* 1T-SiTe2, uniaxial strain ∥ [1-100]: +1.2%: DFT (LDA) V/N 26.2 Å³ per atom
* tetragonal Nb3Au2 [I4/mmm], under biaxial strain of +0.5% in the (001) plane: SCAN DOS near E_F (about ±0.2 eV) 0.649 states/eV per atom